DFT results

Q: What does PBEsol+D3 give for hexagonal arsenic(II) sulfide [P63mc] (remark: doubtful: it includes the strain energy of another functional's geometry)?
A: The energy difference ΔE with respect to the C2/c phase is 463.3 meV per atom.

Q: What does AM05 give for tetragonal NBT [P4mm] (remark: doubtful: it relaxed to a cell whose proportions differ from the given one's by over 8%)?
A: The energy difference ΔE with respect to the C2/c phase is -47.49 meV per atom.

Task: estimate the PET-OMat-S (machine-learned potential) result for tetragonal bismuth tetroxide [P42/mnm].
Answer: energy difference ΔE with respect to the C2/c phase 17.02 meV per atom